Simulation summary

RPBE//rev-vdW-DF2 predicts that the reaction Ir(C2H4)2(acac)* → Ir(C2H4)(acac)* + C2H4* on Ir(211) precovered with 2.2 Si per nm² (1.82 nm² cell, acac: acetylacetonate) (remark: an adsorbed state may be short-lived; only an estimate, as no saddle converged) has an activation energy from the adsorbed reactant of 0.66 eV.

ωB97M-V//r2SCAN+rVV10 gives OH adsorbed on the (101̄0) face of β-Si₃N₄ carrying 4.5 × 10¹⁴ cm⁻² NH₂ and 4.5 × 10¹⁴ cm⁻² NH (coverage 0.76 per nm², intact) (remark: not checked against measurements; at best metastable, as a reacted form is lower in r2SCAN+rVV10; a bond of the surface opens) an E_ad (negative values indicate attraction to the surface) of -0.84 eV.

optB86b-vdW gives an antiparallel bilayer of H-WTe2 in AbA CbC stacking (sites lettered from the bottom, anions in capitals) (remark: not checked against measurements) a VBM relative to the vacuum level above of -4.860 eV and a CBM vs. vacuum (top surface) of -3.723 eV.

ωB97X-D3(BJ) predicts that gas-phase H₂O activation by Ru(CH₂CHCH₂)₂ through oxidative addition to yield RuH(CH₂CHCH₂)₂(OH) has an O–H distance in the product (broken bond) of 2.66 Å, a Mayer bond index for the cleaved O-H bond in the product of 0.02, a newly formed Ru–O bond distance in the product of 1.96 Å, a Mayer bond order (MBO) of the newly formed Ru–O bond in the product of 0.86, a newly formed Ru–H bond distance in the product of 1.53 Å and a Mayer bond order (MBO) of the newly formed Ru–H bond in the product of 0.94.

RPBE gives Al diffusion along the Σ5 (001) twist grain boundary in bcc Mo (remark: the same calculation in r2SCAN missed its lab check) a segregation energy, E_seg, with respect to the most stable bulk site in Mo (negative for attraction) of -0.23 eV.

PBE0-D3(BJ) gives gaseous RhCl(PF3)2 (10 Pa in 100 Pa of N2) (remark: not checked against measurements) a log10 of the monomeric fraction of all formula units in equilibrium at 100 °C of -9.5, a log10 of the monomeric fraction of all formula units in equilibrium at 200 °C of -5.9 and a log10 of the monomeric fraction of all formula units in equilibrium at 400 °C of -1.9.

r2SCAN on r2SCAN+rVV10 geometries gives reacted SiH(NMe2)3 (split into C4H13N2Si (on Ga and N) and C2H6N (on Ga)) on GaN(101̄0) (clean surface) (coverage 1.01 per nm²) (remark: other products may be lower) an adsorbate-induced vacuum level shift relative to the adsorbate-free surface of -1.00 eV.

DFT-PBEsol predicts that S migration by the vacancy mechanism in HfO2 (Pca21) (path: the lowest for long-range travel along one line, on O's site, paired with a vacancy of O, charge 0) (remark: a rival form or path lies close; not checked against measurements) has a volume of migration, defined as +∂E_m/∂p of 7.9 Å³, a strain derivative of the migration barrier for biaxial strain in the (001) plane (tensile positive) of -66 meV/% and a slope of the hopping barrier versus tensile strain for uniaxial loading along [100] of 7 meV/%.

r2SCAN ΔSCF on r2SCAN+rVV10 geometries gives a surface Ga atom (bonded to 3 O, and to Br of the adsorbate; 0.1 Å below the adsorbate-free surface's top heavy atom; Ga-O 1.76 to 1.87 Å, Ga-adsorbate Br 2.57 Å) beside reacted HBr (split into Br (on Ga) and H (on O)) on clean β-Ga₂O₃(010) surface (coverage 0.73 per nm²) (remark: its lab check passed, but had no case like this; the surface is metastable, as it has a lower form; other products may be lower) a Ga 2p3/2 relative binding energy (substrate line set to zero) of 0.15 eV, a Ga 2p3/2 BE shift from the substrate line (initial-state part only) of 0.27 eV and a relaxation contribution to the Ga 2p3/2 chemical shift with respect to the substrate peak of -0.12 eV.

r2SCAN+rVV10 gives an N atom (in N2, which has no bond to the surface; bonded to N; one of 2 alike) of reacted N2O (split into N2 (with no bond to the surface) and O (on Si)) on NH₂/H-terminated Si(100)-(2×1) (one of each per dimer, all NH₂ on the same side of the dimer row) (coverage 0.85 per nm²) (remark: other products may be lower) an internuclear distance of the nitrogen-nitrogen bond of 1.09 Å and a Δz above the uppermost heavy atom of the adsorbate-free surface of 1.6 Å.

r2SCAN with HSE06 band edges predicts that the nitrogen interstitial in zircon-type ZrSiO₄ (remark: a lower state may be missing; an unsure finite-size correction; the carriers may be the host's own; a charge may not be stable; the host's gap may be too narrow) has a (4+/3+) transition level above the valence band of 0.47 eV and a (4+/3+) transition level below the conduction band of 5.98 eV.

DFT (r2SCAN) gives ZnTe (space group F-43m) doped with 2.8×10²⁰ cm⁻³ As occupying 1.56% of the Te sublattice (periodic array of neutral dopants, at the undoped r2SCAN+rVV10 lattice, no spin-orbit coupling) (remark: not checked against measurements) a hole–dopant coupling strength (RMS matrix element × cell volume, Δk = 0.45 Å⁻¹, 0.14 eV from the VBM) of 31 eV Å³.